DFT results

Within r²SCAN, the Hf–vacancy complex ($\mathrm{Hf_{Al}}$–$\mathrm{Vac_{La}}$) in rhombohedral lanthanum aluminium oxide (R$\bar{3}$c) (minimum-energy configuration at every charge state) (remark: rough, as the host's stress is far from linear; not checked against measurements) is found to have a relaxation volume (charge -2, Fermi level at the valence band top) of 13.3 Å³, a relaxation volume (charge -2, Fermi level at the conduction band bottom) of 15.2 Å³, a slope of the formation energy with tensile biaxial strain in the (001) plane (charge -2, Fermi level at the valence band top) of -220 meV/%, a slope of the formation energy with tensile strain under uniaxial stress along [100] (charge -2, Fermi level at the valence band top, minimum over orientations) of -87 meV/% and a slope of the formation energy with tensile strain under uniaxial stress along [100] (charge -2, Fermi level at the valence band top, maximum over orientations) of -24 meV/%. Within harmonic transition-state theory on r2SCAN+rVV10//rev-vdW-DF2, the reaction Ru(dmbd)(CO)3* → Ru(CH3C(CH2)C(CH2)CH2)(CO)3* + H* on Al-terminated RuAl(100) precovered with 1.2 dmbd per nm² (1.61 nm² cell, dmbd: 2,3-dimethylbutadiene) (remark: the same calculation in rev-vdW-DF2 missed its lab check on clean surfaces' barriers; the barrier may be far too high, as the path may not begin at the reactant's lowest pose; may be too fast, as any rise to the separated fragments isn't counted) is found to have a log10 of the forward rate constant in s⁻¹ (200 °C) of -3.9, a log10 of the forward rate constant in s⁻¹ (300 °C) of -1.0 and a log10 of the forward rate constant in s⁻¹ (400 °C) of 0.9. the reaction H2* → 2 H* on Al-terminated Al3Ti(110) precovered with 8.6 CH3 per nm² (slab area 1.4 × 10⁻¹⁴ cm² per cell) was studied in rev-vdW-DF2 (remark: the layer has a lower arrangement that the search missed; the layer rearranges into a lower form than its reference; the layer is metastable; the saddle is mainly another motion than the bond's breaking; DFT didn't follow the whole path), where its H-H distance in the transition state (breaking bond) equals 0.77 Å, its magnitude of the transition state's imaginary frequency (rigid slab) equals 297 cm-1 and its zero-point correction to the forward barrier equals 0.05 eV. The band of the Ge-C stretch of CH3 bonded to Ge (mixed with the twist of GeH2 bonded to C and Si; 2 modes per cell) at the reacting site after the step GeH3CH3(g) → GeH2CH3* + H* (at the two atoms of one dimer (bare Si and bare Si)) on Si(001)-2×1 surface without adsorbates (computational cell 2.4 nm² in area) was studied in r2SCAN+rVV10 (remark: the product may have lower forms), where its harmonic wavenumber (intensity-weighted mean) equals 589 cm-1 and its harmonic wavenumber with D in place of H equals 491 cm-1. layered hexagonal phase of ZnO with a calcium cation fraction of 16.7%, constrained to stay flat (cell and ions relaxed to zero stress, single Zn$_{40}$Ca$_{8}$O$_{48}$ SQS cell) was studied in r2SCAN+rVV10 (remark: not checked against measurements), where its energy relative to the wurtzite phase equals 81.6 meV per formula unit. Within PBEsol + transition-state theory with r2SCAN vibrations, interstitial W in WSi2 (I4/mmm) (remark: the same calculation in r2SCAN missed its lab check on diffusion in compounds; its lowest form is W on Si's site plus Si interstitial; a lower path may exist) is found to have a log10 of the defect's own diffusion coefficient in cm²/s at 300 °C (in the basal plane) of -15.3. An O atom (neighbours Zn at 1.92 Å (which has 4 O), In at 2.03 Å (5 O), In at 2.07 Å (6 O)) in amorphous In-Ga-Zn oxide (In:Ga:Zn = 5:1:3) (defect-free, quenched sample 6, rearranged to a lower form, 1 eV broadening, energy scale calibrated to ZnO's measured peak) was studied in LAK with a full core hole on r2SCAN geometries (remark: not checked against measurements; a learned potential made the glass), where its peak cross-section of the O K-edge absorption (1st of 4 peaks) equals 0.87 Mb, its peak cross-section of the O K-edge absorption (2nd of 4 peaks) equals 0.66 Mb, its peak cross-section of the O K-edge absorption (3rd of 4 peaks) equals 0.52 Mb and its peak cross-section of the O K-edge absorption (4th of 4 peaks) equals 0.43 Mb. Within optB86b-vdW on r2SCAN geometries, W in solid solution in hexagonal niobium disilicide (NbSi$_{2}$) (P6$_{2}$22) (Δμ$_{i}$ ≤ 0 and vacancy E$_{f}$ ≥ 0 as the only bounds on the rich limits, no limits from other compounds) (remark: not checked against measurements) is found to have an equilibrium activation energy of diffusion as an interstitial, from its most stable site (Nb-rich) of 5.00 eV and an equilibrium activation energy of diffusion as an interstitial, from its most stable site (Si-rich) of 6.60 eV. Within rev-vdW-DF2, the reaction Co(CH2CHCH2)(CO)3(g) + 6 H2O(g) → Co(s) + 3 CO2(g) + 3 CO(g) + 17/2 H2(g) (remark: this method missed its lab check, putting depositions too far uphill) is found to have an electronic reaction energy of 5.16 eV, a reaction free energy with each gas at 1 bar (200 °C) of -0.65 eV, a reaction free energy with each gas at 1 bar (300 °C) of -1.51 eV and a reaction free energy with each gas at 1 bar (400 °C) of -2.40 eV. Within RPBE at r2SCAN's lattice, the Si–vacancy complex ($\mathrm{Si_{Al}}$–$\mathrm{Vac_{Al}}$) in aluminium arsenide (AlAs) (q = -2, point group Cs) is found to have a mean distance from Si to 4 As neighbours (for the defect's Si, 64-site cell, one k-point) of 2.413 Å. Pt incorporated on the Zr sublattice ($\mathrm{Pt_{Zr}}$) in rhombohedral lead zirconate titanate 50/50 (Pb$_{2}$ZrTiO$_{6}$) (R3m) (under the most favourable growth conditions for the dopant, Δμ_Pt = -0.12 eV and Δμ_Zr = -9.04 eV relative to the elemental phases) was studied in r2SCAN with HSE06 band edges (remark: not checked against measurements), where its formation energy with Fermi level at valence band top (charge -4) equals 9.40 eV and its formation energy with Fermi level in mid gap equals 0.42 eV. Within r2SCAN ΔSCF, the metal atom (of those within 4 Å) whose 1s level changes most at an O vacancy (charge +2) in underdense amorphous InGaZnO$_{4}$ of density 5.24 g/cm³ (remark: not checked against measurements; a learned potential made the glass; some sites aren't minima in HSE06; some sites include a lasting rearrangement of the glass) is found to have a scatter (1σ) of the core-level In 3d binding-energy shift (over 6 sites where that is In) of 0.34 eV. one Se atom on free-standing graphene with a divacancy whose 4 rim atoms each carry one H (at the transition state for permeation) was studied in r2SCAN+rVV10 (remark: within the noise), where its harmonic wavenumber of the guest with the sheet held still (3rd highest mode) equals 16 cm-1. The reaction Al* + F* + C2H6(g) → Al(C2H5)* + HF(g) at a top Al atom (originally bonded to 6 F) on alpha-AlF$_{3}$ (01$\bar{1}$2), 6-fold coordinated site (periodic surface cell, 1.92 nm² in area) was studied in HSE06-D3(BJ)//r2SCAN+rVV10 (remark: not checked against measurements), where its reaction energy of the ligand's uptake equals 2.03 eV. a short-circuited RuAl(110)/Hf$_{0.5}$Zr$_{0.5}$O$_{2}$(001)/RuAl(110) capacitor with a ferroelectric Pca2_1 film (8 cation planes thick, ordered alloy, CsCl-type RuAl strained to fit the film, abrupt single-domain model, polarization counted from cubic fluorite, with 1 O removed for each outermost cation at its top interface, polarized toward the top interface) was studied in LDA on r2SCAN+rVV10 geometries (remark: not checked against measurements; includes any change in the interface's reconstruction), where its energy change from the stoichiometric interface (relative to O2 at 0 K, uncorrected) equals 4.41 eV per O removed. Within HSE06 on r2SCAN+rVV10 geometries, Pca2₁ ZrO$_{2}$ with Y on 9.38% and V on 9.38% of the cation sites (zero stress, one Zr$_{26}$Y$_{3}$V$_{3}$O$_{64}$ SQS supercell, coherent switching, oxygen moving across the cation planes, Pbcm pathway) (remark: not checked against measurements; the polar phase is strongly distorted) is found to have a switching barrier of 140.5 meV per formula unit.